We ran rev-vdW-DF2 on Li2IrBr2Cl4 (P-1) and found that its calculated band-gap energy is 0.00 eV.
We ran LAK on Si5CSn4 (R3m) (+1% biaxial strain in the (11-20) plane) and found that its calculated band-gap energy is 0.00 eV.
When UAu2 (Cmmm) (+1% biaxial strain in the (001) plane) is calculated with r2SCAN-L, the calculated band-gap energy is 0.00 eV.
When PdPtMnTe6 (P312) is calculated with PBEsol+DMFT, the calculated band-gap energy is 0.00 eV.
When nickel selenite (Pnma) is calculated with r2SCAN+rVV10 (remark: not the ground state), the calculated band-gap energy is 2.27 eV.
When Tl2FeSe2 (Ibam) is calculated with HLE16 (remark: not the ground state), the calculated band-gap energy is 0.28 eV.
We ran DFT (PBEsol) on ZrVMo2N4 (P3m1) and found that its calculated band-gap energy is 0.00 eV.
We ran vdW-DF-C09 on BaAuAg (C2/m) (-1.5% uniaxial strain parallel to [100]) and found that its calculated band-gap energy is 0.00 eV.
We ran AM05 on TaAg (Pm-3m) and found that its calculated band-gap energy is 0.00 eV.
When Fr2NiF6 (Fm-3m) is calculated with DSH, the calculated band-gap energy is 8.10 eV.
We ran HSE06 hybrid DFT on CaLaSeS (P4mm) and found that its calculated band-gap energy is 0.00 eV.
When MnGe4S5 (I4) is calculated with HSE06 hybrid DFT (remark: not the ground state), the calculated band-gap energy is 0.69 eV.
When BaSrZnBi2 (Cmc21) (lattice parameters set to BaCaZnBi2 values) is calculated with HSE06 hybrid DFT, the calculated band-gap energy is 0.52 eV.
When Sr3Zn2Sn2 (Immm) (+3% biaxial strain in the (001) plane, other dimensions held) is calculated with BEEF-vdW, the calculated band-gap energy is 0.00 eV.
When barium zincate (P3121) (-2.4% biaxial strain parallel to (10-10), zero out-of-plane strain) is calculated with HSE06 hybrid DFT, the calculated band-gap energy is 4.18 eV.
When NaGaCl3Br (Cm) (-1.2% uniaxial strain parallel to [010]) is calculated with evGW0@r2SCAN, the calculated band-gap energy is 7.42 eV.